DFT results

When a neutral boron-site vacancy (site 4 of 4) in B6N5P [R3] (relative to the pure elements, supercell of 48 atoms) is calculated with PBEsol, the defect formation enthalpy ΔH_f is 5.21 eV.
We ran PBEsol on Sc2InN3 [P2_1/m] and found that its formation energy from the elements is -1.32 eV/atom.
When lead incorporated on the gallium sublattice in Ga4AsN3 [P-43m] (1 in every 16 substituted) is calculated with mBJ (remark: doubtful), the calculated largest E_g near the Fermi energy is 0.942 eV.
When Lu2Pt2BiSb [R3m] is calculated with PBEsol, the volume per atom is 22.9 Å³ per atom.
We ran LDA on the NbIrSi(001) surface [Pnma] (7.3 Å thin film) (remark: doubtful: it includes the strain energy of another functional's geometry) and found that its surface energy is 3.33 J/m^2.
We ran PBE0@PBE on a two-dimensional (2D) nanosheet of HfSSe [P-3m1] (3-layer slab) and found that its calculated minimum vertical band gap is 3.184 eV.
When a neutral N vacancy (site 5 of 8) in GeSi2N4 [Pm] (28-atom cell, from the pure elements) is calculated with PBE, the defect formation enthalpy ΔH_f is 5.29 eV.
When the SrCu2As2(101) surface [I4/mmm] (3.9 Å thin film) is calculated with RPBE (remark: doubtful: it includes the strain energy of another functional's geometry), the surface energy is 0.63 J/m^2.